Calculated properties

[PBEsol0] Al3GaGe4O14 [P1] (remark: doubtful: it includes the strain energy of another functional's geometry): Al2Ge2O7–Ga2Ge2O7 mixing energy (C2/c endmembers as reference) = 1.313 meV per atom